Formula  Space group  System  Functional  Result
Ba2CuAuO4  P4/mmm  -2% biaxial strain in the (100) plane  PBEsol+DMFT  largest screened d-shell local moment in the paramagnetic phase 0.019 μB; largest unscreened (instantaneous) d-shell local moment 0.488 μB; m*/m_band 1.002
BaPtZn2Si  I4mm  -  MS0  mean atomic volume 20.5 Å³ per atom
intermetallic HfNi5  Cmmm  -  DFT (r2SCAN)  mean atomic volume 11.9 Å³ per atom
SnFe3Ge2 (tin iron germanide)  P6/mmm  -1.5% strain along the [11-20] axis, no transverse cell relaxation  DFT (r2SCAN)  nearest-neighbor distance averaged over all atoms 2.518 Å; shortest Fe–X distance (X in the first shell) 2.510 Å; maximum first-shell bond length around iron 2.586 Å